Simulation summary

TiNbO₄ (titanium niobium oxide) (space group I4̄m2)
functional: r2SCAN+U
Fermi-level density of states: 0.22 per eV per atom

Ba-Sr-Mg compound Ba₂Sr₃Mg₂ (space group Cmmm)
functional: r2SCAN
Fermi-level density of states: 0.69 per eV per atom

CaFeSi (calcium iron silicide) (space group Cmme)
functional: r2SCAN+rVV10
Fermi-level density of states: 0.097 per eV per atom

Ti-Cr-Mn compound Ti₅CrMn₄ (space group P4/mmm)
functional: r2SCAN
Fermi-level density of states: 0.71 per eV per atom

Ba-Ca-Cu compound BaCa₂Cu (space group P4/mmm)
functional: r2SCAN
Fermi-level density of states: 0.52 per eV per atom

Sr-Ca-Zn compound Sr₂CaZn (space group P4mm)
functional: r2SCAN
Fermi-level density of states: 0.55 per eV per atom

Sr3GaBi (space group C2/m)
functional: r2SCAN+rVV10
Fermi-level density of states: 0.25 per eV per atom

Nb-Mn-Ru compound Nb₂Mn₃Ru (space group C2)
functional: r2SCAN
Fermi-level density of states: 1.04 per eV per atom